Simulation summary

DFT (PBE) predicts that B substituting for Si (site 2 of 6) in Si3CGe2 in Cm (1 in 18) has a density of states within about 0.4 eV of the Fermi level of 0.086 states/eV per atom.
revTPSS gives TaMoCuAl5 in P4/mmm a density of states within about 0.4 eV of the Fermi level of 0.360 states/eV per atom.
MS2 predicts that Zr2TiPtSi4 in No. 6 (remark: doubtful: the average over energy may be far from the value at the Fermi level itself, and can even change the other way) has a density of states within about 0.4 eV of the Fermi level of 0.488 states/eV per atom.
DFT (PBE) predicts that Ti5C2N3 in No. 12 has a density of states within about 0.4 eV of the Fermi level of 0.337 states/eV per atom.
DFT (PBEsol) gives TiAlO3 in No. 161 a density of states within about 0.4 eV of the Fermi level of 0.489 states/eV per atom, a spin polarisation near the Fermi level of 94.24 % and a largest spin moment on one atom of 0.681 μB.
r²SCAN+rVV10 predicts that the neutral zinc vacancy in Cu7Zn in No. 10 (32-atom cell) has a density of states within about 0.4 eV of the Fermi level of 0.298 states/eV per atom.
DFT (PBE) gives neutral interstitial lead in SnPbSi4Ge6 in No. 6 (24-atom cell) a density of states within about 0.4 eV of the Fermi level of 0.221 states/eV per atom.
DFT (PBEsol) predicts that cobalt at the iron position in full-Heusler TiFe2Sn (12.5% Co) has a density of states within about 0.4 eV of the Fermi level of 0.460 states/eV per atom, a net spin moment of the cell of 0.874 μB and a largest spin moment on one atom of 0.720 μB.
r2SCAN meta-GGA predicts that palladium at the copper position in RuNiCu2Al4 in No. 65 (25% Pd) has a density of states within about 0.4 eV of the Fermi level of 0.344 states/eV per atom.
DFT (PBEsol) predicts that chlorine at the oxygen position (next to 1 Pt and 2 Ru) in RuPtO4 in No. 65 (1 in 16) has a density of states within about 0.4 eV of the Fermi level of 0.573 states/eV per atom.
optB88-vdW gives the neutral tungsten vacancy in ordered W0.5Mo0.5N in No. 194 (under +0.75% of biaxial strain in the (0001) plane (on the ordered crystal's own axes), 32-atom cell) a density of states within about 0.4 eV of the Fermi level of 0.401 states/eV per atom.
r2SCAN meta-GGA predicts that FeCoNi in No. 156 has a density of states within about 0.4 eV of the Fermi level of 0.948 states/eV per atom, a spin polarisation near the Fermi level of -72.48 % and a largest spin moment on one atom of 2.897 μB.
rVV10 gives NbWS4 in No. 187 (remark: doubtful) a density of states within about 0.4 eV of the Fermi level of 0.374 states/eV per atom.
DFT (PBE) gives the neutral vanadium vacancy in V2AlO4 in No. 141 (28-atom cell) a density of states within about 0.4 eV of the Fermi level of 0.491 states/eV per atom, a spin polarisation near the Fermi level of 21.41 %, a net spin moment of the cell of 1.575 μB and a largest spin moment on one atom of 1.590 μB.
DFT-LDA predicts that Pd4Ga19Pb in P4/m (remark: doubtful) has a density of states within about 0.4 eV of the Fermi level of 0.265 states/eV per atom.
DFT (PBE) gives the neutral tellurium vacancy in α-MnTe in No. 194 (36-atom cell) a density of states within about 0.4 eV of the Fermi level of 0.376 states/eV per atom, a spin polarisation near the Fermi level of 0.26 %, a net spin moment of the cell of 0.304 μB and a largest spin moment on one atom of 4.054 μB.